Computed values

gaseous VCl2⁻, quintet, anion of: vanadium dichloride by ωB97X-D3(BJ) → ZPE 0.046 eV
amorphous mixed oxide of indium, gallium and zinc in the atomic proportions 2:1:1, hydroxyl's O at interstitial H (charge -1; with two electrons trapped on metals) by r²SCAN ΔSCF (remark: a learned potential made the glass; without the cell's charged background, about 0.2 eV higher per unit of positive charge; most sites may ionize in a larger cell; some sites aren't minima in HSE06; most sites include a lasting rearrangement of the glass; most sites are probably less stable than at charge +1) → avg. ΔBE(O 1s) (27 sites, vs. mean O BE of the defect-free film) 1.15 eV, O 1s BE shift vs. the defect-free film's O mean (lowest of 27 sites) 0.13 eV, highest of 27 site-resolved oxygen 1s binding-energy shifts, with the oxygen mean in the defect-free film taken as zero 2.46 eV, site-averaged oxygen 1s core-electron binding energy shift (ΔCEBE) for the 5 sites bonded to 2 indium and 1 zinc atoms, relative to the oxygen mean in the defect-free film 1.15 eV, site-averaged O 1s CLS in 3-fold indium coordination (6 sites, site BE minus mean O BE in the defect-free film) 1.19 eV, site-averaged oxygen 1s core-electron binding energy shift (ΔCEBE) for the 4 sites bonded to 1 indium and 1 gallium atoms, relative to the oxygen mean in the defect-free film 1.02 eV
reactant complex of the gas-phase oxidative addition Rh(C2H4)Cp + CH4 → RhH(C2H4)(CH3)Cp, singlet spin state by r²SCAN-D4//ωB97X-D3(BJ) (remark: not checked against measurements) → ΔH(298 K) relative to separated reactants -35.6 kJ mol⁻¹
the gas-phase ion-pair formation e⁻ + MgEt(OH) → MgEt⁺ + OH⁻ + e⁻ by PBE0-D3(BJ)//ωB97X-D3(BJ) (remark: not checked against measurements) → Eth (thermochemical, 0 K) 9.37 eV
gas-phase ion-pair formation e⁻ + GeCl2(NMe2) → GeCl2⁻ + NMe2⁺ + e⁻ by PBE0-D3(BJ)//ωB97X-D3(BJ) (remark: not checked against measurements; a ground state's spin is unsure; the ion is taken intact, though it has a lower isomer) → Eth (thermochemical, 0 K) 8.46 eV
HF on Mo(110) with 11.6 preadsorbed C atoms per nm², 1.12 nm² surface supercell by rev-vdW-DF2 (remark: the surface itself rearranges; the layer rearranges into a lower form than its reference; an adsorbed state may be short-lived; the search may have missed a lower arrangement of the layer; may include a further rebuilding of the surface) → sum of net atomic Bader charges over the adsorbate -0.06 e, Δφ on adsorption 0.10 eV, highest harmonic vibrational frequency of the adsorbate 2898 cm^-1
an isolated pair of neutral Ga and Rh atoms, lowest electronic state found, spin-unrestricted by scalar-relativistic r²SCAN → net unpaired electron count at an internuclear distance of 0.35 Å 2, net unpaired electron count at an internuclear distance of 0.4 Å 2, net unpaired electron count at an internuclear distance of 0.45 Å 2, net unpaired electron count at an internuclear distance of 0.5 Å 0.00, net unpaired electron count at an internuclear distance of 0.6 Å 0.00, net unpaired electron count at an internuclear distance of 0.7 Å 0.00
indium zinc oxide (amorphous, 5 In per 1 Zn), O atom (bonded to 3 In; 2.92 Å from the defect) (the lower in coupling of 2 such) at interstitial H (charge -1; as H on metal; nearest metals In at 1.8 Å, In at 2.6 Å, In at 2.7 Å, In at 3.0 Å and In at 3.1 Å) by DFT (r2SCAN) (remark: such values missed their lab check; a learned potential made the glass; usually not the lowest form at this charge) → electric quadrupole coupling constant C_Q of the O-17 nucleus -4.34 MHz, quadrupole asymmetry parameter η 0.41
α-cristobalite SiO2(101) surface with 4.9 single silanol groups per nm², O atom (in C2H5Cl2HfO2; bonded to C and Hf; accepting an H bond from O) of the adsorbed product of the step O-HfCl3* + glycol → O-HfCl2(OCH2CH2OH)* + HCl (earlier: HfCl4 binds at O-H and loses Cl as HCl), adsorption density 0.61 nm⁻² by PBEsol ΔSCF on r²SCAN+rVV10 geometries (remark: its lab check passed, but had no case like this; the product may have lower forms) → O 1s XPS binding energy referred to the vacuum level of the surface before adsorption and calibrated to a single measured peak 537.58 eV, EB(O 1s) − EB(substrate O 1s) -0.36 eV
thermal ALD growth of ruthenium on the Ru(10-15) surface by sequential exposure to Ru(C6H6)(1,3-cyclohexadiene) and N2H4, doses: 10 Pa for 2 s then 100 Pa for 10 s, with 5 s purges, chd: 1,3-cyclohexadiene by a mean-field microkinetic model on rev-vdW-DF2 (worse than guessing on published processes) (remark: this model missed its lab check; every site acts as a step edge in the model; the precursor already loosens a ligand as it lands; the model has no sink for the precursor's carbon, so any that stays limits growth; self-limited growth, with solid C favoured) → net GPC (Ru, 400 °C) 5.8 atoms/nm²
bare Pt(111), reaction HfCp2Me2 → C12H15Hf* + H* (by C-H scission; HfCp2Me2 = bis(cyclopentadienyl)dimethylhafnium), 1.07 nm² cell, gas at 10 Pa by transition-state theory on r²SCAN+rVV10 (remark: this method missed its lab check on sticking probabilities; a lower, reacted state exists; its electronic state is in doubt; with estimated vibrations) → Arrhenius activation energy at 250 °C, relative to the adsorbed state 0.08 eV, base-10 logarithm of the Arrhenius A factor for reaction from the adsorbed precursor state in s⁻¹ at 250 °C 12.8, log10 of the first-order rate constant for reaction of the adsorbed species, in s⁻¹, at 250 °C 12.0, lg(k_rev/s⁻¹), T = 250 °C 4.5, log10 of the reactive uptake coefficient at 250 °C 0.0
GaN(10-10), with one NH2 on each top Ga and one H on each top N, etch step *Ga + *NH2 + HF(g) → *Ga-F + NH3(g) (HF turning NH2 into NH3), 0.99 nm² cell by rev-vdW-DF2//r²SCAN+rVV10 (remark: not checked against measurements; a barrierless path may exist; a higher saddle may lie on the way; the saddle covers only a later part of the step; the saddle covers only part of the step) → reverse activation barrier with respect to the adsorbed final state 0.73 eV
CH3Br_ads → CH3_ads + Br_ads on silicon-terminated tetragonal MoSi2(112) by r²SCAN+rVV10//rev-vdW-DF2 (remark: not checked against measurements) → reaction energy E_rxn, non-interacting separate adsorbates -2.50 eV
LuNiGa2 (space group Cmcm, No. 63), r2SCAN-optimized geometry with lattice parameters a < c < b by HSE06 + Boltzmann transport with a constant mean free path (remark: the same calculation in r2SCAN missed its lab check) → effective carrier density derived from the magnitude of the averaged Hall coefficient at 295 K 1.54 ×10²² cm⁻³, 295 K Hall mobility per nm of MFP 2.53 cm2/V·s
gas-phase dissociative electron attachment e⁻ + InCl2(SMe) → InCl2 + SMe⁻ by PBE0-D3(BJ)//ωB97X-D3(BJ) (remark: not checked against measurements) → Eth (thermochemical, 0 K) 1.02 eV
Ni(CH2CHCH2)Cp adsorbed on Ni/Si-terminated NiSi(010) (axes b < a < c) by detailed balance with unit sticking on r²SCAN+rVV10//rev-vdW-DF2 (remark: the same calculation in rev-vdW-DF2 missed its lab check on binding energies) → log10 k_des(200 °C) in s⁻¹ -8.1, log10 k_des(300 °C) in s⁻¹ -3.6, log10 k_des(400 °C) in s⁻¹ -0.4
O vacancy near the amorphous Al2O3/amorphous InGaZnO4 interface, 1.4 Å into the amorphous Al2O3 from interface 2, total charge +2, reaction: H in the O vacancy + H on a nearby anion → the vacancy + H2 by hybrid DFT (HSE06) (remark: one path at one site in one model; the start differs between HSE06 and r2SCAN; not checked against measurements) → ΔE‡ (forward) 1.41 eV
CH3 on amorphous Al2O3 with 7.2 OH/nm², 0.90 intact molecules per nm² by rev-vdW-DF2//r²SCAN+rVV10 (remark: not checked against measurements; one small patch, and a learned potential made the glass; the surface is metastable, as it has a lower form) → adsorption energy, defined as E(adsorbate/surface) − E(surface) − E(free adsorbate) -0.33 eV
gaseous Si(OH)⁻, triplet, anion of: hydroxosilicon by PBE0-D3(BJ)//ωB97X-D3(BJ) (remark: the singlet is spin-contaminated, so the true gap is probably about twice this) → relative electronic energy of the singlet (triplet = 0) 0.17 eV
SiH3Cl* on Si-terminated TiSi2(021) (C49 phase, cell with a < c < b) by RPBE//rev-vdW-DF2 (remark: the same calculation in rev-vdW-DF2 missed its lab check) → energy of adsorption (negative = exothermic) 0.22 eV, formation energy w.r.t. SiH4(g) + HCl(g) + H2(g) -0.46 eV
aqueous equilibrium [Ce(H2O)8]³⁺ + Br⁻ ⇌ [CeBr(H2O)8]²⁺ by PBE0-D3(BJ)/SMD//B3LYP-D4 with no outer waters (remark: the same calculation in ωB97M-V/SMD missed its lab check; the method's mean absolute error on like measurements is 8.8 log units) → log10 K_assoc at T = 25 °C 2.7
gaseous C2H3Cl, name: chloroethylene by ωB97M-V//ωB97X-D3(BJ) → vertical ionisation energy (VIE) 10.00 eV, AIE 9.75 eV
gas-phase ion-pair formation e⁻ + HfCpCl → HfCp⁺ + Cl⁻ + e⁻ by PBE0-D3(BJ)//ωB97X-D3(BJ) (remark: not checked against measurements; a ground state's spin is unsure) → Eth (thermochemical, 0 K) 7.85 eV
amorphous mixed oxide of indium, gallium and zinc in the atomic proportions 1:1:2, O atom (bonded to 2 Ga and 1 Zn; to 1 In, 1 Ga and 2 Zn without the defect; 1.58 Å from the defect) at an O vacancy (charge +2; the missing O was bonded to 2 Ga and 1 Zn; nearest metals Ga at 1.7 Å, Zn at 1.9 Å, Ga at 1.9 Å, Zn at 3.3 Å and In at 3.3 Å) by LAK on r²SCAN geometries (remark: such values missed their lab check; a learned potential made the glass; the structure isn't a minimum in HSE06; includes a lasting rearrangement of the glass) → electric quadrupole coupling constant C_Q of the O-17 nucleus 4.31 MHz